| Crystal | Case | Method | Remark | C_Q(¹⁷O) [MHz] |
|---|---|---|---|---|
| amorphous In-Ga-Zn oxide (In:Ga:Zn = 4:1:1) | O atom (bonded to 2 In and 1 Ga at 1.82 to 2.08 Å), defect-free, quenched sample 2 | HSE06 on r2SCAN geometries | such values missed their lab check; a learned potential made the glass | 4.05 |